{"compound": "CuPtF6", "space_group": "P-1, #2", "system": "Cr_Cu defect (site 1 of 2), 1 out of 6", "method": "PBEsol+U", "remark": "doubtful", "theoretical largest energy gap near the Fermi level [eV]": 1.241}
{"compound": "Rh5Al", "space_group": "Cmmm, #65", "method": "GGA-PBEsol", "theoretical VBM–CBM gap [eV]": 0.00}
{"compound": "Ag4CuAl3", "space_group": "P2/m, #10", "system": "neutral v_Al defect (next to 8 Ag and 4 Al), cell size N_atoms = 32", "method": "r²SCAN+D3(BJ)+SOC", "average DOS within approximately ±0.4 eV of the Fermi level [states/eV per atom]": 0.264}
{"compound": "Pd8Cu2In", "space_group": "C2/m, #12", "system": "(100) facet, 6.6 Å thin film", "method": "HSE06", "remark": "doubtful: it includes the strain energy of another functional's geometry", "γ_surf [J/m^2]": 1.52}
{"compound": "ordered Mg0.5Cd0.5Se", "space_group": "Pmc21, #26", "system": "neutral v_Se defect (site 1 of 2), 32-atom cell, chemical potentials of the pure elements", "method": "BLYP+D3", "remark": "doubtful: it includes the strain energy of another functional's geometry", "E_form [eV]": 3.15}
{"compound": "WMo5N6", "space_group": "R32, #155", "method": "HSE06", "average DOS within approximately ±0.4 eV of the Fermi level [states/eV per atom]": 0.444}
{"compound": "V3Ni2", "space_group": "I4/mmm, #139", "method": "GGA-PBEsol", "theoretical VBM–CBM gap [eV]": 0.00}
{"compound": "CsPdO6I", "space_group": "P312, #149", "system": "(11-20) facet, 7.7 Å thin film", "method": "r²SCAN", "VBM depth below vacuum [eV]": 6.16}
{"compound": "Sc5Sb4Te", "space_group": "I4/m", "system": "(001) surface, 11.6 Å film", "method": "r²SCAN", "theoretical VBM–CBM gap [eV]": 0.00}
{"compound": "L12 MnNi3", "space_group": "Pm-3m, #221", "system": "Co_Ni defect, 1 out of 24", "method": "r²SCAN-L", "average DOS within approximately ±0.4 eV of the Fermi level [states/eV per atom]": 0.912, "degree of spin polarisation around EF [%]": 6.19, "total spin moment per cell [μB]": 40.72, "max. atomic spin moment ms [μB]": 3.347}
{"compound": "ordered InP0.5As0.5", "space_group": "Pmm2, #25", "system": "neutral v_P defect (site 2 of 3), cell size N_atoms = 32", "method": "GGA-PBEsol", "remark": "doubtful", "total spin moment per cell [μB]": 0.103, "max. atomic spin moment ms [μB]": 0.007}
{"compound": "LaYPo2", "space_group": "P4/mmm, #123", "method": "HSE06", "remark": "doubtful: the k-mesh, or the interpolation on it, may be too coarse", "average DOS within approximately ±0.4 eV of the Fermi level [states/eV per atom]": 0.699}